First-principles data

- CoNi2Al3 (P-3m1): r2SCAN+rVV10 density of states N(E) averaged over approximately E$_F$ ± 0.2 eV 0.642 states/eV per atom
- (11-20)-oriented rhombohedral Zn$_3$Cd$_2$S$_4$Te surface (R3m), slab thickness = 6.1 Å: PET-OMat-S (machine-learned potential) surface formation energy 0.22 J m-2
- trigonal lithium aluminum disulfide (P3m1): r2SCAN0 calculated largest gap near E$_F$ 3.776 eV, calculated occupied-unoccupied gap 3.776 eV
- rhombohedral gallium aluminum antimonide (GaAl$_4$Sb$_5$) (R3m), (11-20)-oriented surface, slab thickness = 6.5 Å: DFT-PBEsol (remark: doubtful) E$_{vac}$ − E$_F$ 4.85 eV
- trigonal WSi$_3$C$_4$ (P3m1): r2SCAN+SOC (remark: doubtful: it includes the strain energy of another functional's geometry) formation energy -0.04 eV/atom
- ScB2N3 (C2/m), (100) surface, 10.9 Å film: DFT-PBE mean NN distance 1.584 Å, film thickness (nucleus to nucleus) 8.972 Å, smallest interatomic separation 1.434 Å
- rhombohedral Si$_3$Ge$_3$N$_8$ (R-3m): revPBE average electron effective mass 0.33 m_e
- monoclinic hafnium titanium carbide (Hf$_2$TiC$_3$) (P2/m), Sc-for-Hf substitution (site 2 of 3), 25% Sc substitution: r2SCAN+rVV10 density of states N(E) averaged over approximately E$_F$ ± 0.4 eV 0.206 states/eV per atom
- trigonal AlGa$_2$In$_3$As$_3$N$_3$ (P3m1): PET-MAD-S 1.6 (machine-learned potential) formation energy -0.18 eV/atom
- tetragonal hafnium zirconium oxide (Hf$_3$ZrO$_8$) (I-42m), neutral H at an interstitial site, cell size N$_{atoms}$ = 24: mBJ calculated largest gap near E$_F$ 5.256 eV, calculated occupied-unoccupied gap 0.000 eV
- TaWSSe3 (P3m1): optB88-vdW (remark: doubtful) density of states N(E) averaged over approximately E$_F$ ± 0.4 eV 0.391 states/eV per atom
- (001)-oriented tetragonal gold surface (I4/mmm), slab thickness = 10.1 Å: DFT-PBE E$_{vac}$ − E$_F$ 4.84 eV; vs experimental value: Au (fcc, Fm-3m): work function = 5.47 eV (single crystal, (001) face)
- monoclinic aluminium trichloride (C2/m): HSE06@PBE calculated bandgap 6.59 eV
- (110)-oriented tetragonal Nb$_2$TiCN$_2$ surface (I4mm), slab thickness = 4.4 Å: rev-vdW-DF2 calculated bandgap 0.00 eV
- HfMoCN (P3m1), Na substituting for Hf, 1 in 9: DFT-r2SCAN cell length a 2.992 Å, unit cell dimension c 5.738 Å, average distance from the dopant site to its 6 nearest neighbors 2.391 Å, change in average atomic volume -0.303 %
- monoclinic Mo$_2$S$_3$Te (P2$_1$/m), free-standing 2D crystal, 2-layer slab: DFT (LDA) ionization potential 5.91 eV
- rhombohedral lanthanum yttrium aluminum oxide (LaYAl$_2$O$_6$) (R32), neutral Al vacancy, cell size N$_{atoms}$ = 40: DFT-PBE calculated largest gap near E$_F$ 4.461 eV, calculated occupied-unoccupied gap 0.066 eV
- (001)-oriented cubic tin monocarbide surface (Fm-3m), slab thickness = 9.5 Å: DFT-PBEsol (remark: doubtful) density of states N(E) averaged over approximately E$_F$ ± 0.2 eV 0.423 states/eV per atom
- mercury cadmium selenide (HgCdSe$_2$), thin (11-20)-oriented layer, ~9 Å thick, outermost Se replaced by Te: DFT-PBE mean NN distance 2.699 Å, thickness excluding van der Waals radii 7.524 Å, shortest interatomic distance between a substituted site and the remainder of the film 2.775 Å
- Zn2AsI (P3m1), (11-20) surface, 8.3 Å film: HSE06@PBE calculated bandgap 2.42 eV
- rhombohedral intermetallic Ir$_6$Pt (R-3m), In-for-Ir substitution (site 1 of 3), 16.7% In substitution: DFT-PBE (remark: doubtful) unit cell dimension c 47.28 Å
- (11-20)-oriented rhombohedral germanium(II) selenide surface (R3m), slab thickness = 7.8 Å: MACE-MPA-0 (machine-learned potential) surface formation energy 0.15 J m-2
- (010)-oriented monoclinic IrCS$_4$ surface (P2$_1$/c), slab thickness = 5.7 Å: WC (remark: doubtful) density of states N(E) averaged over approximately E$_F$ ± 0.2 eV 0.211 states/eV per atom
- orthorhombic titanium ruthenium oxide (TiRuO$_4$) (Cmmm): DFT-r2SCAN net magnetic moment μ 0.33 μ_B/atom